SrMgSn3 (I4mm)
functional: r2SCAN, for the best-conducting or the mean polarisation
energy of the first plasmon for the polarisation of highest conductivity or averaged over polarisations: 11.87 eV

antifluorite Ca2Si, temperature: 300
functional: r²SCAN
largest principal value of the r2SCAN BTE lattice thermal conductivity tensor at 300 K: 8.99 W/(m K)
mean κ_lat at 300 K with no phonon–isotope scattering (r2SCAN phonon BTE): 9.21 W/(m K)
four-phonon scattering fraction for heat-carrying modes at 300 K from the Boltzmann transport equation with r2SCAN: 5 %
thermal-conductivity-weighted median phonon mean free path at 300 K from r2SCAN BTE calculations: 38.6 nm

tetragonal RaPt2P (P4/nmm)
functional: r2SCAN+rVV10
cell volume per atom: 23.5 Å^3/atom

rhombohedral Li6MgO4 (R-3m)
functional: r²SCAN
net magnetization: 0.00 μB per atom

PbTiS3 (P21/c)
functional: r²SCAN
cell volume per atom: 22.2 Å^3/atom

orthorhombic TiPN3 (Amm2), ISPIN = 1
functional: r²SCAN
E_form: -0.97 eV atom⁻¹

hexagonal NaSrBe2Ge2 (P63/mmc)
functional: r²SCAN
calculated electronic band gap: 0.00 eV

orthorhombic MnAlSi (Fdd2)
functional: r2SCAN+rVV10, averaged at 300 K
direction-averaged hole mass: 1.39 m₀

InCl (Cmcm)
functional: r2SCAN, averaged at 300 K
direction-averaged hole mass: 0.37 m₀

tetragonal MoGaGe (I4mm)
functional: r²SCAN
net magnetization: 0.00 μB per atom

jadeite-type NaAlGe2O6 (C2/c)
functional: r²SCAN
calculated electronic band gap: 4.24 eV

orthorhombic Cs2PtGe (Cmcm)
functional: r2SCAN+rVV10, from the Fermi surface
average Drude plasma frequency: 1.38 eV